Simulation summary

r2SCAN run on tetragonal Ba2AuIn (space group #123) finished: R at λ = 450 nm = 52 %, R at λ = 550 nm = 54 %, R at λ = 633 nm = 54 %, R at λ = 650 nm = 55 %
r2SCAN run on monoclinic Zr5CS5 (space group #12) finished: R at λ = 450 nm = 23 %, R at λ = 550 nm = 51 %, R at λ = 633 nm = 60 %, R at λ = 650 nm = 61 %